Within PET-OMat-S (machine-learned potential), Al2SrSe4 (Cccm) is found to have a Tr(κ_L)/3 at 300 K of 1.818 W/m·K and an average lattice thermal conductivity of the isotopically pure crystal at 300 K of 1.848 W/m·K.
Within HSE06, CuAg2Mo2 (I4mm) (remark: without LO-TO splitting) is found to have a highest phonon wavenumber at q = 0 (without LO–TO splitting) of 220 cm^-1.